When one Pd atom on free-standing pristine graphene, at 4% biaxial tension (at the transition state for passing through) is calculated with r2SCAN+rVV10, the perpendicular distance from the mid-plane of the sheet is 0.51 Å, the Bader charge of Pd is 0.48 e, the Hirshfeld-partitioned spin magnetization on Pd is 0.04 μB, the total spin magnetic moment is 0 μB, the nearest-neighbour Pd–C distance is 1.93 Å and the distortion energy of the sheet is 12.21 eV.

We ran r2SCAN+rVV10 on one Rh atom on free-standing graphene with a six-atom hole (one ring) whose 6 rim atoms are replaced by O (at the transition state for passing through) and found that its perpendicular distance from the mid-plane of the sheet is 1.70 Å, its Bader charge of Rh is 0.26 e, its Hirshfeld-partitioned spin magnetization on Rh is 1.17 μB, its total spin magnetic moment is 1 μB, its nearest-neighbour Rh–O distance is 2.35 Å and its nearest-neighbour Rh–C distance is 2.64 Å.

We ran r2SCAN+rVV10 on one Ar atom on free-standing monolayer h-BN with a six-atom hole (one ring) whose 6 rim atoms each carry one H (at the transition state for passing through) and found that its perpendicular distance to the sheet mid-plane is 0.15 Å, its lateral distance from the defect center is 0.06 Å, its Bader charge on Ar is -0.01 e, its minimum interatomic distance d_min between guest argon and the sheet's hydrogen is 2.14 Å, its pore dilation (average lateral displacement of the closest sheet atoms away from the guest species) is 0.18 Å and its displacement of the most displaced sheet atom is 1.47 Å.

We ran r2SCAN+rVV10 on single Al adatom on suspended monolayer 1H (trigonal prismatic) MoS₂ with one Mo site occupied by Nb (at the transition state for passing through) and found that its perpendicular distance from the mid-plane of the sheet is 0.55 Å, its Bader charge of Al is 2.19 e, its Hirshfeld-partitioned spin magnetization on Al is 0.07 μB, its total spin magnetic moment is 0 μB, its nearest-neighbour Al–S distance is 2.12 Å and its nearest-neighbour Al–Mo distance is 2.42 Å.

When one Zn atom on free-standing monolayer 1T-HfS2 with two S vacancies, one in each face and as close as they can be (at the transition state for passing through) is calculated with r2SCAN+rVV10, the perpendicular distance from the mid-plane of the sheet is 0.16 Å, the Bader charge of Zn is -0.26 e, the nearest-neighbour Zn–Hf distance is 2.56 Å and the distortion energy of the sheet is 0.40 eV.

When one Hf atom on free-standing pristine monolayer 1H-MoSe2 (where it lands) is calculated with r2SCAN+rVV10 (remark: this method missed its lab check), the perpendicular distance from the mid-plane of the sheet is 3.30 Å.

We ran r2SCAN+rVV10 on one W atom on a free-standing octahedral (1T) PtSe₂ monolayer missing one Se atom from the upper face and a nearest Se atom from the lower face (where it lands) (remark: this method missed its lab check) and found that its perpendicular distance from the mid-plane of the sheet is 0.12 Å.

We ran r2SCAN+rVV10 on single Re atom on freestanding pristine monolayer InSe (at the transition state for passing through) and found that its perpendicular distance from the mid-plane of the sheet is 4.56 Å, its Bader charge of Re is 0.39 e, its nearest-neighbour Re–Se distance is 2.75 Å and its distortion energy of the sheet is 0.11 eV.

We ran r2SCAN+rVV10 on one Rh atom on free-standing monolayer 1T-PtSe2 with two Se vacancies, one in each face and as close as they can be (at the transition state for passing through) and found that its perpendicular distance from the mid-plane of the sheet is 0.38 Å, its Bader charge of Rh is 0.22 e, its Hirshfeld-partitioned spin magnetization on Rh is 0.83 μB, its total spin magnetic moment is 1 μB, its nearest-neighbour Rh–Pt distance is 2.37 Å and its nearest-neighbour Rh–Se distance is 2.77 Å.

We ran r2SCAN+rVV10 on single Sr atom on free-standing monolayer 1H-MoS₂ with a single Mo vacancy (where it lands) (remark: this method missed its lab check) and found that its perpendicular distance from the mid-plane of the sheet is 3.31 Å.

We ran r2SCAN+rVV10 on one Ne atom on free-standing graphene with a divacancy (in its physisorption well) and found that its perpendicular distance to the sheet mid-plane is 2.77 Å, its lateral distance from the defect center is 0.03 Å, its Bader charge on Ne is -0.01 e, its minimum interatomic distance d_min between guest neon and the sheet's carbon is 3.27 Å, its displacement of the most displaced sheet atom is 0.00 Å and its net magnetic moment is 0.00 μB.

When one Mg atom on free-standing nanoporous graphene with a F-terminated one-ring pore (6 C atoms removed, 6 rim atoms each bonded to one F) (at the transition state for passing through) is calculated with r2SCAN+rVV10, the perpendicular distance from the mid-plane of the sheet is 1.46 Å, the Bader charge of Mg is 1.14 e, the nearest-neighbour Mg–F distance is 2.00 Å and the distortion energy of the sheet is 0.54 eV.